{"formula": "Si-O bond scission in Si(CH3)(OH)2-OSiH3 (low-k OSG cluster model) by aqueous HF in the presence of H3PO4", "case": "3 additional explicit water molecules, 1 M preassociated etchant, associative pathway", "xc": "ωB97M-V/SMD//B3LYP-D4", "remark": "this method missed its lab check", "free energy of the pre-reaction complex with respect to the isolated reactants at 25 °C [kJ/mol]": 23.5}
{"formula": "the aqueous oxidation of the Si-Si bond of SiH(SiH3)2-SiH3 (a cluster model of silicon) by H2O2", "case": "2 further explicit waters, etchant at 1 mol/L, multistep oxidation", "xc": "LC-ωPBE-D3(BJ)/SMD//B3LYP-D4", "remark": "this method missed its lab check", "free energy of the pre-reaction complex with respect to the isolated reactants at 25 °C [kJ/mol]": 27.5, "first transition-state free energy referenced to the reactants at infinite separation (silicon–oxygen bond formation, 25 °C) [kJ/mol]": 129.0, "ΔG (separated reactants → intermediate, bond uncleaved, T = 25 °C) [kJ/mol]": 120.0, "relative Gibbs energy of TS2 at 25 °C (forming Si-O, breaking Si-Si and O-O, transferring H, separated reactants = 0) [kJ/mol]": 147.9, "G_rel of the product complex (25 °C, reference: infinitely separated reactants) [kJ/mol]": -446.4}
{"formula": "reaction of the F⁻ anion with TaO(OH)2–OTaO(OH)2 (model compound for Ta2O5) that cleaves the Ta–O linkage in water", "case": "explicit solvation by 3 further H2O, 1 mol dm⁻³ etchant, mechanism in which the metal first coordinates the new ligand", "xc": "ωB97M-V/C-PCM//B3LYP-D4", "remark": "this method missed its lab check; includes the metal's uptake of water; the metal may hold too few waters; forms with a further bridge, which can be much lower, were left out", "free energy of the pre-reaction complex with respect to the isolated reactants at 25 °C [kJ/mol]": -113.6, "first transition-state free energy referenced to the reactants at infinite separation (tantalum–fluorine bond formation, 25 °C) [kJ/mol]": -108.6, "ΔG(INT) relative to isolated reactants (bond unbroken, new metal-bound group other than H₂O, T = 25 °C) [kJ/mol]": -175.1, "G(TS2) − G(separated reactants) for the Ta–O bond-breaking step at 25 °C [kJ/mol]": -99.9}
{"formula": "reaction of HF(aq) with the low-k SiOCH model cluster Si(CH3)(OH)2-OSiH3 that cleaves the Si–O bond", "case": "microsolvated by 6 extra waters, 1 mol/L etchant, associative route", "xc": "ωB97M-V/SMD//B3LYP-D4", "remark": "this method missed its lab check", "free energy of the pre-reaction complex with respect to the isolated reactants at 25 °C [kJ/mol]": 20.9, "first transition-state free energy referenced to the reactants at infinite separation (silicon–fluorine bond formation, 25 °C) [kJ/mol]": 62.3, "Gibbs free energy of the intermediate (adduct) relative to the separated reactants at 25 °C [kJ/mol]": 49.6, "Gibbs free energy ΔG at 25 °C of the second transition state, in which the Si–O bond breaks and H is transferred, referenced to infinitely separated reactants [kJ/mol]": 55.7, "G_rel of the product complex (25 °C, reference: infinitely separated reactants) [kJ/mol]": 11.8}
{"formula": "the aqueous cleavage of the Mo-O bond of MoO2(OH)-OMoO2OH (a cluster model of MoO3) by acid hydrolysis with H3O⁺", "case": "4 further explicit waters, etchant at 1 mol/L, hydrolysis", "xc": "r²SCAN-D4/SMD//B3LYP-D4", "remark": "this method missed its lab check; includes the metal's uptake of water; the metal may hold too few waters; forms with a further bridge, which can be much lower, were left out", "free energy of the pre-reaction complex with respect to the isolated reactants at 25 °C [kJ/mol]": 13.6, "free energy barrier to Mo–O bond breaking measured from the isolated reactants at 25 °C [kJ/mol]": 48.4, "G_rel of the product complex (25 °C, reference: infinitely separated reactants) [kJ/mol]": 26.8}
{"formula": "Ge–Ge bond oxidation in GeH2(GeH3)-GeH3 (a germanium cluster model) by H2O2 in aqueous solution", "case": "4 extra explicit waters, c(etchant) = 1 mol/L, oxidation in one step", "xc": "r²SCAN-D4/SMD//B3LYP-D4", "remark": "this method missed its lab check", "free energy of the pre-reaction complex with respect to the isolated reactants at 25 °C [kJ/mol]": 25.7, "ΔG_TS relative to separated reactants, 2 Ge-O bond formations, Ge-Ge scission and O-O scission, 25 °C [kJ/mol]": 129.8, "G_rel of the product complex (25 °C, reference: infinitely separated reactants) [kJ/mol]": -323.7}
{"formula": "the aqueous oxidation of the Ge-Si bond of Ge(SiH3)2(OH)-SiH3 (a cluster model of SiGe) by H2O2 with NH3", "case": "3 further explicit waters, etchant at 1 mol/L, its parts already together, multistep oxidation", "xc": "ωB97M-V/C-PCM//B3LYP-D4", "remark": "this method missed its lab check", "free energy of the pre-reaction complex with respect to the isolated reactants at 25 °C [kJ/mol]": 24.5, "free energy of TS1 (Si–O formation with H transfer) relative to the isolated reactants at 25 °C [kJ/mol]": 50.3, "ΔG (separated reactants → intermediate, bond uncleaved, T = 25 °C) [kJ/mol]": 41.6, "Gibbs energy of the second transition state relative to the separated reactants (Ge-O forms, Ge-Si breaks and O-O breaks, 25 °C) [kJ/mol]": 56.0, "G_rel of the product complex (25 °C, reference: infinitely separated reactants) [kJ/mol]": -412.6}
{"formula": "the aqueous cleavage of the Si-N bond of Si(NH2)2F-N(SiH3)2 (a cluster model of silicon nitride) by water (helped by NH3)", "case": "3 further explicit waters, etchant at 1 mol/L, associative path", "xc": "r²SCAN-D4/SMD//B3LYP-D4", "remark": "this method missed its lab check", "free energy of the pre-reaction complex with respect to the isolated reactants at 25 °C [kJ/mol]": 24.9, "first transition-state free energy referenced to the reactants at infinite separation (silicon–oxygen bond formation, 25 °C) [kJ/mol]": 42.8, "free energy of intermediate 1 (adduct) at 25 °C with respect to the separated reactants [kJ/mol]": 27.2, "ΔG of the second intermediate vs. separated reactants (adduct, 25 °C) [kJ/mol]": 15.8, "Gibbs free energy of the third intermediate (adduct) relative to the separated reactants at 25 °C [kJ/mol]": -16.3, "Gibbs free energy change from the separated reactants to the fourth intermediate (an adduct) at 25 °C [kJ/mol]": 20.2}
{"formula": "the aqueous cleavage of the Ge-Ge bond of Ge(OGeH3)3-GeH3 (a cluster model of germanium under its native oxide) by HF2⁻", "case": "3 further explicit waters, etchant at 1 mol/L, associative path", "xc": "PBE0-D3(BJ)/SMD//B3LYP-D4", "remark": "this method missed its lab check", "free energy of the pre-reaction complex with respect to the isolated reactants at 25 °C [kJ/mol]": 18.6, "first transition-state free energy referenced to the reactants at infinite separation (germanium–fluorine bond formation, 25 °C) [kJ/mol]": 60.4, "free energy of intermediate 1 (adduct) at 25 °C with respect to the separated reactants [kJ/mol]": 39.7, "Gibbs free energy of the second intermediate (bond cleaved, new group on the central atom) relative to the separated reactants at 25 °C [kJ/mol]": 132.7, "free energy of the H-transfer transition state TS3 relative to the isolated reactants at 25 °C [kJ/mol]": 132.1, "G_rel of the product complex (25 °C, reference: infinitely separated reactants) [kJ/mol]": 16.6}
{"formula": "Si–Ge bond cleavage in Si(GeH3)2(OH)-GeH3 (a cluster model of SiGe) by HF together with H3O⁺ in aqueous solution", "case": "3 additional explicit water molecules, 1 M preassociated etchant, associative pathway", "xc": "ωB97M-V/SMD//B3LYP-D4", "remark": "this method missed its lab check", "free energy of the pre-reaction complex with respect to the isolated reactants at 25 °C [kJ/mol]": 18.5, "free energy of TS1 (Si–F formation with H transfer) relative to the isolated reactants at 25 °C [kJ/mol]": 38.7, "free energy of intermediate 1 (adduct) at 25 °C with respect to the separated reactants [kJ/mol]": 30.2, "Gibbs free energy ΔG at 25 °C of the second transition state, in which the Si–Ge bond breaks and H is transferred, referenced to infinitely separated reactants [kJ/mol]": 102.5, "Gibbs free energy of the second intermediate (bond cleaved, new group on the central atom) relative to the separated reactants at 25 °C [kJ/mol]": 86.1, "G_rel of the product complex (25 °C, reference: infinitely separated reactants) [kJ/mol]": -75.7}
{"formula": "Si–N bond cleavage in Si(CH3)(NH2)2-NHSiH3 (SiCN cluster model) by two HF molecules in aqueous solution", "case": "3 additional explicit water molecules, 1 M preassociated etchant, associative pathway", "xc": "LC-ωPBE-D3(BJ)/SMD//B3LYP-D4", "remark": "this method missed its lab check", "free energy of the pre-reaction complex with respect to the isolated reactants at 25 °C [kJ/mol]": -9.6, "free energy of intermediate 1 (adduct) at 25 °C with respect to the separated reactants [kJ/mol]": -37.8, "ΔG of the second intermediate vs. separated reactants (adduct, 25 °C) [kJ/mol]": -72.6, "ΔG(TS3, Si–F formation) vs. separated reactants at 25 °C [kJ/mol]": -50.9, "Gibbs free energy of the third intermediate (adduct) relative to the separated reactants at 25 °C [kJ/mol]": -83.5, "relative Gibbs energy of TS4 (hydrogen transfer, 25 °C, separated reactants taken as zero) [kJ/mol]": -55.4}
{"formula": "wet-etch cleavage of the Si-O bond of Si(CH2NH2)(OH)2-OSiH3 by HF2⁻ in water (cluster stand-in for a low-k film or silane monolayer)", "case": "microsolvated by 3 extra waters, 1 mol/L etchant, associative route", "xc": "PBE0-D3(BJ)/SMD//B3LYP-D4", "remark": "this method missed its lab check", "free energy of the pre-reaction complex with respect to the isolated reactants at 25 °C [kJ/mol]": -24.5, "first transition-state free energy referenced to the reactants at infinite separation (silicon–fluorine bond formation, 25 °C) [kJ/mol]": 2.4, "Gibbs free energy of the intermediate (adduct) relative to the separated reactants at 25 °C [kJ/mol]": -17.6, "G(TS2) − G(separated reactants) for the Si–O bond-breaking step at 25 °C [kJ/mol]": 21.9, "G_rel of the product complex (25 °C, reference: infinitely separated reactants) [kJ/mol]": -9.9}
{"formula": "aqueous-phase attack of the OH⁻ ion that cleaves the Si–N bond of Si(OH)3-NHSiH3 (a cluster representing silicon nitride)", "case": "no further explicit waters, etchant at 1 mol/L, associative path", "xc": "ωB97M-V/SMD//B3LYP-D4", "remark": "this method missed its lab check; with so few waters the separated reactants lie too high, so the etchant seems too reactive", "free energy of the pre-reaction complex with respect to the isolated reactants at 25 °C [kJ/mol]": -50.9, "first transition-state free energy referenced to the reactants at infinite separation (silicon–oxygen bond formation, 25 °C) [kJ/mol]": 4.0, "Gibbs free energy of the intermediate (adduct) relative to the separated reactants at 25 °C [kJ/mol]": -36.7, "Gibbs free energy ΔG at 25 °C of the second transition state, in which the Si–N bond breaks and H is transferred, referenced to infinitely separated reactants [kJ/mol]": 19.3, "G_rel of the product complex (25 °C, reference: infinitely separated reactants) [kJ/mol]": -61.1}
{"formula": "H3O⁺-promoted hydrolysis of the Si–N bond of the Si3N4 model cluster SiF3-NHSiF3 in water", "case": "microsolvated by 3 extra waters, 1 mol/L etchant, associative route", "xc": "ωB97M-V/SMD//B3LYP-D4", "remark": "this method missed its lab check; probably too high, as the hydronium must stay beside the bond", "free energy of the pre-reaction complex with respect to the isolated reactants at 25 °C [kJ/mol]": 31.7, "first transition-state free energy referenced to the reactants at infinite separation (silicon–oxygen bond formation, 25 °C) [kJ/mol]": 40.6, "free energy of intermediate 1 (adduct) at 25 °C with respect to the separated reactants [kJ/mol]": 32.8, "ΔG of the second intermediate vs. separated reactants (adduct, 25 °C) [kJ/mol]": 37.6, "free energy of the H-transfer transition state TS3 relative to the isolated reactants at 25 °C [kJ/mol]": 49.6, "Gibbs free energy of the third intermediate (adduct) relative to the separated reactants at 25 °C [kJ/mol]": 21.4}
{"formula": "aqueous-phase scission of the silicon–oxygen bond in SiF3-OSi(OH)3 (a molecular model for SiO2) by HF", "case": "no further explicit waters, etchant at 1 mol/L, associative path", "xc": "DLPNO-CCSD(T)/CBS//B3LYP-D4 plus ωB97M-V/SMD solvation", "remark": "this method missed its lab check", "free energy of the pre-reaction complex with respect to the isolated reactants at 25 °C [kJ/mol]": 11.7, "free energy of TS1 (Si–F formation with H transfer) relative to the isolated reactants at 25 °C [kJ/mol]": 115.2, "Gibbs free energy of the intermediate (adduct) relative to the separated reactants at 25 °C [kJ/mol]": 23.0, "G_rel of the product complex (25 °C, reference: infinitely separated reactants) [kJ/mol]": 19.8}
{"formula": "solution-phase Si-Si bond oxidation of SiH2(SiH3)-SiH3 (Si cluster model, oxidizer: H2O2, solvent: water)", "case": "microsolvated by 4 additional H2O, c(etchant) = 1 mol/L, oxidation in multiple steps", "xc": "PBE0-D3(BJ)/SMD//B3LYP-D4", "remark": "this method missed its lab check", "free energy of the pre-reaction complex with respect to the isolated reactants at 25 °C [kJ/mol]": 27.2, "ΔG (separated reactants → intermediate, bond uncleaved, T = 25 °C) [kJ/mol]": 88.3, "free energy of the second transition state (formation of the Si-O bond with cleavage of the Si-Si and O-O bonds) with respect to the isolated reactants at 25 °C [kJ/mol]": 108.9, "G_rel of the product complex (25 °C, reference: infinitely separated reactants) [kJ/mol]": -445.1}
{"formula": "H3O⁺-promoted hydrolysis of the Si–N bond of the Si3N4 model cluster SiF3-N(SiH3)2 in water", "case": "no further explicit waters, etchant at 1 mol/L, associative path", "xc": "ωB97M-V/SMD//B3LYP-D4", "remark": "this method missed its lab check; with so few waters the separated reactants lie too high, so the etchant seems too reactive", "free energy of the pre-reaction complex with respect to the isolated reactants at 25 °C [kJ/mol]": 31.0, "first transition-state free energy referenced to the reactants at infinite separation (silicon–oxygen bond formation, 25 °C) [kJ/mol]": 51.2, "Gibbs free energy of the intermediate (adduct) relative to the separated reactants at 25 °C [kJ/mol]": 17.9, "Gibbs free energy ΔG at 25 °C of the second transition state, in which the Si–N bond breaks and H is transferred, referenced to infinitely separated reactants [kJ/mol]": 93.8, "G_rel of the product complex (25 °C, reference: infinitely separated reactants) [kJ/mol]": -43.2}
{"formula": "the aqueous cleavage of the Si-O bond of Si(GeH3)3-OH (a cluster model of SiGe) by water", "case": "3 further explicit waters, in pure water, associative path", "xc": "r²SCAN-D4/SMD//B3LYP-D4", "remark": "this method missed its lab check", "free energy of the pre-reaction complex with respect to the isolated reactants at 25 °C [kJ/mol]": 8.9, "Gibbs free energy of the intermediate (adduct) relative to the separated reactants at 25 °C [kJ/mol]": 72.4, "G_rel of the product complex (25 °C, reference: infinitely separated reactants) [kJ/mol]": 6.8}
{"formula": "aqueous cleavage of the Ge-Ge bond of Ge(OGeH3)2(GeH3)-GeH3 (a cluster model of germanium under its native oxide) by water", "case": "neat H₂O, associative path, 3 added explicit H₂O", "xc": "r²SCAN-D4/SMD//B3LYP-D4", "remark": "this method missed its lab check", "free energy of the pre-reaction complex with respect to the isolated reactants at 25 °C [kJ/mol]": 11.8, "free energy of intermediate 1 (adduct) at 25 °C with respect to the separated reactants [kJ/mol]": 86.0, "Gibbs free energy of TS2 (Ge–Ge bond cleavage) relative to the separated reactants at 25 °C [kJ/mol]": 126.0, "Gibbs free energy of the second intermediate (bond cleaved, new group on the central atom) relative to the separated reactants at 25 °C [kJ/mol]": 113.5, "G_rel of the product complex (25 °C, reference: infinitely separated reactants) [kJ/mol]": 0.4}
{"formula": "aqueous cleavage of the Ge-O bond of Ge(GeH3)2(OH)-OGeH3 (a cluster model of germanium's native oxide) by water", "case": "direct pathway with no adduct intermediate, in pure water, 3 extra water molecules treated explicitly", "xc": "r²SCAN-D4/SMD//B3LYP-D4", "remark": "this method missed its lab check", "free energy of the pre-reaction complex with respect to the isolated reactants at 25 °C [kJ/mol]": 5.4, "Gibbs free energy of the transition state (Ge–O formation, Ge–O cleavage and 2 H transfers) relative to the separated reactants at 25 °C [kJ/mol]": 80.0, "G_rel of the product complex (25 °C, reference: infinitely separated reactants) [kJ/mol]": 13.2}
{"formula": "reaction of the F⁻ anion with Si(OH)2F–OSiH3 (model compound for SiO2) that cleaves the Si–O linkage in water", "case": "no further explicit waters, etchant at 1 mol/L, associative path", "xc": "ωB97M-V/C-PCM//B3LYP-D4", "remark": "this method missed its lab check; with so few waters the separated reactants lie too high, so the etchant seems too reactive", "free energy of the pre-reaction complex with respect to the isolated reactants at 25 °C [kJ/mol]": -49.2, "first transition-state free energy referenced to the reactants at infinite separation (silicon–fluorine bond formation, 25 °C) [kJ/mol]": -31.6, "Gibbs free energy of the intermediate (adduct) relative to the separated reactants at 25 °C [kJ/mol]": -75.8, "G(TS2) − G(separated reactants) for the Si–O bond-breaking step at 25 °C [kJ/mol]": -8.1, "G_rel of the product complex (25 °C, reference: infinitely separated reactants) [kJ/mol]": -36.0}
{"formula": "Si-C cleavage by H3PO4(aq) in Si(OH)F2-CH2SiH3 (cluster model for SiC or SiCO)", "case": "microsolvated by 3 extra waters, 1 mol/L etchant, associative route", "xc": "LC-ωPBE-D3(BJ)/SMD//B3LYP-D4", "remark": "this method missed its lab check", "free energy of the pre-reaction complex with respect to the isolated reactants at 25 °C [kJ/mol]": 16.4, "first transition-state free energy referenced to the reactants at infinite separation (silicon–oxygen bond formation, 25 °C) [kJ/mol]": 39.2, "Gibbs free energy of the intermediate (adduct) relative to the separated reactants at 25 °C [kJ/mol]": 33.6, "Gibbs free energy of TS2 (Si–C bond cleavage with 2 H transfers) relative to the separated reactants at 25 °C [kJ/mol]": 160.4, "G_rel of the product complex (25 °C, reference: infinitely separated reactants) [kJ/mol]": -49.7}
{"formula": "oxidation of the Si-Si bond of SiH2-Si by peracetic acid with HF in water, on an edge of a ten-atom silicon cage capped with H as on a (100) face (cluster model)", "case": "multi-step oxidation pathway, 3 extra explicit waters, 1 mol L⁻¹ pre-associated etchant", "xc": "PBE0-D3(BJ)/SMD//B3LYP-D4", "remark": "this method missed its lab check", "free energy of the pre-reaction complex with respect to the isolated reactants at 25 °C [kJ/mol]": 20.3, "first transition-state free energy referenced to the reactants at infinite separation (silicon–oxygen bond formation, 25 °C) [kJ/mol]": 111.0, "Gibbs free energy of the intermediate (adduct) relative to the separated reactants at 25 °C [kJ/mol]": 97.1, "free energy of the second transition state (formation of the Si-O bond with cleavage of the Si-Si and O-O bonds) with respect to the isolated reactants at 25 °C [kJ/mol]": 110.5, "G_rel of the product complex (25 °C, reference: infinitely separated reactants) [kJ/mol]": -422.8}
{"formula": "splitting of the germanium model compound Ge(GeH3)3-GeH3 at the Ge-Ge bond by the NH2O⁻ anion in water", "case": "reactants plus 3 explicit H2O, etchant conc. 1 M, direct non-adduct route", "xc": "PBE0-D3(BJ)/SMD//B3LYP-D4", "remark": "this method missed its lab check", "free energy of the pre-reaction complex with respect to the isolated reactants at 25 °C [kJ/mol]": 25.9, "Gibbs free energy of the intermediate (bond cleaved, new group on the central atom) relative to the separated reactants at 25 °C [kJ/mol]": 95.2, "G(TS2) − G(separated reactants) for H transfer at 25 °C [kJ/mol]": 134.3, "G_rel of the product complex (25 °C, reference: infinitely separated reactants) [kJ/mol]": 75.4}
{"formula": "HF2⁻-induced Si–Si cleavage of SiH2(SiH3)-SiH3 in water (cluster model for Si)", "case": "1 further explicit water, etchant at 1 mol/L, associative path", "xc": "LC-ωPBE-D3(BJ)/SMD//B3LYP-D4", "remark": "this method missed its lab check; with so few waters the separated reactants lie too high, so the etchant seems too reactive", "free energy of the pre-reaction complex with respect to the isolated reactants at 25 °C [kJ/mol]": 35.1, "first transition-state free energy referenced to the reactants at infinite separation (silicon–fluorine bond formation, 25 °C) [kJ/mol]": 74.0, "Gibbs free energy of the intermediate (adduct) relative to the separated reactants at 25 °C [kJ/mol]": 71.3, "ΔG(25 °C) for separated reactants → TS2 (2 H transfers accompanying Si–Si cleavage) [kJ/mol]": 125.0, "G_rel of the product complex (25 °C, reference: infinitely separated reactants) [kJ/mol]": -48.9}
{"formula": "Ta–N bond cleavage in TaO(OH)2-NHTaO(OH)2 (a cluster model of the oxidized tantalum nitride surface) by F⁻ in aqueous solution", "case": "explicit solvation by 3 further H2O, 1 mol dm⁻³ etchant, mechanism in which the metal first coordinates the new ligand", "xc": "r²SCAN-D4/SMD//B3LYP-D4", "remark": "this method missed its lab check; includes the metal's uptake of water; the metal may hold too few waters; forms with a further bridge, which can be much lower, were left out", "free energy of the pre-reaction complex with respect to the isolated reactants at 25 °C [kJ/mol]": -94.8, "first transition-state free energy referenced to the reactants at infinite separation (tantalum–fluorine bond formation, 25 °C) [kJ/mol]": -82.7, "ΔG(INT) relative to isolated reactants (bond unbroken, new metal-bound group other than H₂O, T = 25 °C) [kJ/mol]": -148.0, "G(TS2) − G(separated reactants) for the Ta–N bond-breaking step at 25 °C [kJ/mol]": -112.4, "G_rel of the product complex (25 °C, reference: infinitely separated reactants) [kJ/mol]": -189.2}
{"formula": "aqueous cleavage of the Ge-Si bond of Ge(OH)2-Si on an edge of a ten-atom cage cut from silicon and capped with H, as on a (100) face, with Si elsewhere (a cluster model of SiGe) by F⁻", "case": "microsolvated by 3 extra waters, 1 mol/L etchant, associative route", "xc": "ωB97M-V/C-PCM//B3LYP-D4", "remark": "this method missed its lab check", "free energy of the pre-reaction complex with respect to the isolated reactants at 25 °C [kJ/mol]": 17.3, "first transition-state free energy referenced to the reactants at infinite separation (germanium–fluorine bond formation, 25 °C) [kJ/mol]": 38.7, "free energy of intermediate 1 (adduct) at 25 °C with respect to the separated reactants [kJ/mol]": 24.5, "Gibbs free energy of the second intermediate (bond cleaved, new group on the central atom) relative to the separated reactants at 25 °C [kJ/mol]": 82.6, "free energy of the H-transfer transition state TS3 relative to the isolated reactants at 25 °C [kJ/mol]": 106.4, "G_rel of the product complex (25 °C, reference: infinitely separated reactants) [kJ/mol]": 41.8}
{"formula": "Si–Si bond-breaking reaction of NH4⁺/F⁻ with SiHF2-SiH3, a cluster model for silicon, in water", "case": "3 additional explicit water molecules, 1 M preassociated etchant, associative pathway", "xc": "ωB97M-V/C-PCM//B3LYP-D4", "remark": "this method missed its lab check", "free energy of the pre-reaction complex with respect to the isolated reactants at 25 °C [kJ/mol]": 27.0, "Gibbs energy of the first transition state relative to the separated reactants (Si-F forms and Si-O forms, 25 °C) [kJ/mol]": 59.3, "free energy of intermediate 1 (adduct) at 25 °C with respect to the separated reactants [kJ/mol]": 15.8, "Gibbs free energy of TS2 (Si–Si bond cleavage) relative to the separated reactants at 25 °C [kJ/mol]": 56.2, "Gibbs free energy of the second intermediate (bond cleaved, new group on the central atom) relative to the separated reactants at 25 °C [kJ/mol]": 37.0, "G_rel of the product complex (25 °C, reference: infinitely separated reactants) [kJ/mol]": -139.6}
{"formula": "the aqueous cleavage of the Si-O bond of Si(OSiH3)2(OH)-OH (a cluster model of SiO2) by H2F3⁻", "case": "3 further explicit waters, etchant at 1 mol/L, associative path", "xc": "ωB97M-V/SMD//B3LYP-D4", "remark": "this method missed its lab check", "free energy of the pre-reaction complex with respect to the isolated reactants at 25 °C [kJ/mol]": 12.6, "free energy of TS1 (Si–F formation with H transfer) relative to the isolated reactants at 25 °C [kJ/mol]": 46.3, "Gibbs free energy of the intermediate (adduct) relative to the separated reactants at 25 °C [kJ/mol]": 21.1, "G(TS2) − G(separated reactants) for the Si–O bond-breaking step at 25 °C [kJ/mol]": 24.3, "G_rel of the product complex (25 °C, reference: infinitely separated reactants) [kJ/mol]": 6.2}
{"formula": "wet-etch step in which aqueous H3O⁺ cleaves the Si-Si bond of the Si cluster model SiH(SiH3)F-SiH3 by acid hydrolysis", "case": "microsolvated by 3 extra waters, 1 mol/L etchant, associative route", "xc": "ωB97M-V/SMD//B3LYP-D4", "remark": "this method missed its lab check; probably too high, as the hydronium must stay beside the bond", "free energy of the pre-reaction complex with respect to the isolated reactants at 25 °C [kJ/mol]": 38.4, "Gibbs free energy of the intermediate (adduct) relative to the separated reactants at 25 °C [kJ/mol]": 58.5, "ΔG(25 °C) for separated reactants → TS2 (2 H transfers accompanying Si–Si cleavage) [kJ/mol]": 157.8, "G_rel of the product complex (25 °C, reference: infinitely separated reactants) [kJ/mol]": -56.5}
{"formula": "aqueous cleavage of the Si-As bond of SiF3-AsH2 (a cluster model of arsenic-doped silicon) by HF", "case": "microsolvated by 3 extra waters, 1 mol/L etchant, associative route", "xc": "ωB97M-V/C-PCM//B3LYP-D4", "remark": "this method missed its lab check", "free energy of the pre-reaction complex with respect to the isolated reactants at 25 °C [kJ/mol]": 38.6, "free energy of intermediate 1 (adduct) at 25 °C with respect to the separated reactants [kJ/mol]": 20.5, "ΔG‡(TS2) with respect to the separated reactants for Si–O bond formation at 25 °C [kJ/mol]": 59.1, "ΔG of the second intermediate vs. separated reactants (adduct, 25 °C) [kJ/mol]": 53.7, "Gibbs energy ΔG at 25 °C of transition state 3 (silicon–arsenic bond cleavage accompanied by hydrogen transfer) referenced to infinitely separated reactants [kJ/mol]": 52.7}
{"formula": "SiF3-NHSiH3 + H2O reaction in aqueous solution (Si–N cleavage, silicon nitride cluster model)", "case": "A-type (associative) path, +1 explicit H2O, neat water", "xc": "ωB97M-V/SMD//B3LYP-D4", "remark": "this method missed its lab check", "free energy of the pre-reaction complex with respect to the isolated reactants at 25 °C [kJ/mol]": 17.9, "first transition-state free energy referenced to the reactants at infinite separation (silicon–oxygen bond formation, 25 °C) [kJ/mol]": 20.1, "free energy of intermediate 1 (adduct) at 25 °C with respect to the separated reactants [kJ/mol]": 12.0, "ΔG(separated reactants → TS2) at 25 °C with 2 H transfers in TS2 [kJ/mol]": 56.9, "ΔG of the second intermediate vs. separated reactants (adduct, 25 °C) [kJ/mol]": -19.8, "G_rel of the product complex (25 °C, reference: infinitely separated reactants) [kJ/mol]": -42.9}